Calculated properties

| Compound | Space group | Case | Method | Remark | Result | experimental value |
|---|---|---|---|---|---|---|
| MgCaBaSbAs | Cmc2₁ | - | r2SCAN and r2SCAN+rVV10 | signs depend on the cell's orientation | ionic contribution to the Pockels coefficient r33 1.38 pm/V; ionic contribution to the Pockels coefficient r51 0.10 pm/V; ionic contribution to the Pockels coefficient r13 -0.12 pm/V; ionic contribution to the Pockels coefficient r42 -0.45 pm/V; ionic contribution to the Pockels coefficient r23 -0.25 pm/V | - |
| antifluorite Na₂O | - | - | r²SCAN | - | ΔE_hull 0.0 meV/atom; cohesive energy (E_coh) 3.02 eV atom⁻¹; theoretical density 2.48 g/cm³ | cohesive energy 210 kcal/mol (298 K), density 2.395 g/cm³ |
| Mg₂CoCr₃S₈ (magnesium cobalt chromium sulfide) | R3̄m | at T = 600 K | r²SCAN | - | a-axis lattice thermal conductivity 9.2 W/(m·K); lattice thermal conductivity along the b axis 9.2 W/(m·K); phonon thermal conductivity parallel to c 9.4 W/(m·K) | - |
| ZnInGaTe2Se2 | C2 | - | HSE06+SOC | - | 900 K intrinsic carrier concentration 1.3e+15 cm^-3 | - |
| LiNdTiO₄ (lithium neodymium titanium oxide) | P4/nmm | - | r²SCAN | - | mean vibrational wavenumber of the Li sublattice 386 cm⁻¹; mean vibrational wavenumber of the Nd sublattice 141 cm⁻¹; mean vibrational wavenumber of the Ti sublattice 354 cm⁻¹; mean vibrational wavenumber of the O sublattice 412 cm⁻¹ | - |
| Mg₂Na₂P₃O₉N | P2₁3 | - | r²SCAN | - | mean vibrational wavenumber of the Na sublattice 162 cm⁻¹; mean vibrational wavenumber of the Mg sublattice 335 cm⁻¹; mean vibrational wavenumber of the P sublattice 635 cm⁻¹; mean vibrational wavenumber of the O sublattice 520 cm⁻¹; mean vibrational wavenumber of the N sublattice 688 cm⁻¹ | - |
| double perovskite WNiBa₂O₆ | - | at T = 300 K | r2SCAN+U | - | cutoff frequency for 50% of the phonon heat transport 74 cm⁻¹; cutoff frequency for 90% of the phonon heat transport 323 cm⁻¹ | - |
| Ba-Au-Ga compound BaAuGa | P2₁3 | - | PBEsol+SOC | - | maximum phonon energy 26 meV | - |
| GeNb₂O₆ | R3m | - | r²SCAN | - | mean vibrational wavenumber of the Ge sublattice 151 cm⁻¹; mean vibrational wavenumber of the Nb sublattice 248 cm⁻¹; mean vibrational wavenumber of the O sublattice 413 cm⁻¹ | - |
| AgIn₅Se₈ (silver indium selenide) | P4̄2m | - | r2SCAN+rVV10 | - | rms atomic displacement of silver per Cartesian direction at 0 K 0.057 Å; rms atomic displacement of indium per Cartesian direction at 0 K 0.043 Å; rms atomic displacement of selenium per Cartesian direction at 0 K 0.047 Å | - |
| Sr₄P₂Te | Fd3̄m | - | r2SCAN and r2SCAN+rVV10 | - | highest longitudinal-optic (LO) polar mode frequency 274 cm⁻¹ | - |
| CsH3P2O6 | P-1 | at 300 K | r²SCAN | - | lattice component of thermal conductivity (κl) 1.0 W/(m·K); κ_lat without phonon-isotope scattering 1.0 W/(m·K); lattice thermal conductivity including grain-boundary scattering (100 nm grains) 0.98 W/(m·K); lattice thermal diffusivity 0.64 mm²/s; volumetric specific heat at constant volume 1.59 MJ/(m³ K); Cv-weighted anharmonic phonon linewidth as % of frequency 7.2 | - |